Simulation summary

PET-OMat-S (machine-learned potential) run on LaAgPt2Al2 [Cccm] (remark: doubtful: the cell and its end members may not have kept one structure) finished: formation energy referenced to the P6/mmm phases of LaAg₃Al₂ and LaPt₃Al₂ = 10.82 meV atom⁻¹